Calculated properties

dissociative electron attachment to gas-phase ZrCl3(OSiH3) producing ZrCl3⁻ and SiH3O by ωB97M-V//ωB97X-D3(BJ) (remark: not checked against measurements; a ground state's spin is unsure) => thermochemical threshold at 0 K 4.23 eV
the gas-phase ion-pair formation e⁻ + SiH(OEt)3 → SiH(OEt)2⁺ + OEt⁻ + e⁻ by ωB97M-V//ωB97X-D3(BJ) (remark: not checked against measurements) => thermochemical threshold at 0 K 9.72 eV
the gas-phase dissociative ionization e⁻ + phenol → OPh⁺ + H + 2 e⁻ by ωB97M-V//ωB97X-D3(BJ) => thermochemical threshold at 0 K 12.23 eV
the gas-phase dissociative ionization e⁻ + GeMe3Br → GeMe2Br + CH3⁺ + 2 e⁻ by PBE0-D3(BJ)//ωB97X-D3(BJ) (remark: not checked against measurements) => thermochemical threshold at 0 K 13.28 eV
the gas-phase dissociative electron attachment e⁻ + NbEtF4 → NbF4⁻ + C2H5 by r2SCAN-D4//ωB97X-D3(BJ) (remark: not checked against measurements) => thermochemical threshold at 0 K 0.87 eV
gas-phase dissociative electron attachment e⁻ + SiF4(py) → SiF3(py)⁻ (as loosely held pieces) + F, py: pyridine by B2GP-PLYP-D3(BJ)//ωB97X-D3(BJ) (remark: not checked against measurements) => thermochemical threshold at 0 K 4.58 eV
gas-phase dissociative electron attachment e⁻ + BMeCl → BCl⁻ + CH3 by r2SCAN-D4//ωB97X-D3(BJ) (remark: not checked against measurements) => thermochemical threshold at 0 K 2.79 eV
gas-phase dissociative ionization e⁻ + NHEt → MeCH=NH + H⁺ + 2 e⁻, parent molecule: ethylaminyl radical by B2GP-PLYP-D3(BJ)//ωB97X-D3(BJ) (remark: not checked against measurements) => thermochemical threshold at 0 K 14.65 eV
gas-phase ion-pair formation e⁻ + Zr(OiPr)3 → Zr(OiPr)2⁺ + OiPr⁻ + e⁻ by B2GP-PLYP-D3(BJ)//ωB97X-D3(BJ) (remark: not checked against measurements) => thermochemical threshold at 0 K 9.05 eV
reaction AsHF(g) + e⁻ → AsF⁺(g) + H⁻(g) + e⁻ by B2GP-PLYP-D3(BJ)//ωB97X-D3(BJ) (remark: not checked against measurements) => thermochemical threshold at 0 K 11.48 eV
gas-phase dissociative ionization e⁻ + FeMe2 → FeMe⁺ + CH3 + 2 e⁻ by PBE0-D3(BJ)//ωB97X-D3(BJ) (remark: not checked against measurements) => thermochemical threshold at 0 K 9.57 eV
the gas-phase dissociative electron attachment e⁻ + CdI2 → CdI⁻ + I by ωB97M-V//ωB97X-D3(BJ) (remark: not checked against measurements) => thermochemical threshold at 0 K 0.47 eV
gas-phase ion-pair formation e⁻ + Zn(dmae) → Zn⁺ + dmae⁻ + e⁻, dmae: 2-dimethylaminoethoxo by PBE0-D3(BJ)//ωB97X-D3(BJ) (remark: not checked against measurements) => thermochemical threshold at 0 K 9.27 eV
gas-phase ion-pair formation e⁻ + CH2NHMe → MeN=CH2⁺ + H⁻ + e⁻, parent molecule: methylaminomethyl radical by r2SCAN-D4//ωB97X-D3(BJ) (remark: not checked against measurements) => thermochemical threshold at 0 K 9.70 eV
electron-impact ion-pair formation from gas-phase Co(OAc) giving Co⁺ + OAc⁻ by CCSD(T)//ωB97X-D3(BJ) (remark: not checked against measurements; spin-contaminated) => thermochemical threshold at 0 K 8.18 eV
the gas-phase dissociative electron attachment e⁻ + SnF4(OMe2) → SnF3(OMe2)⁻ (as loosely held pieces) + F by ωB97M-V//ωB97X-D3(BJ) (remark: not checked against measurements) => thermochemical threshold at 0 K 0.96 eV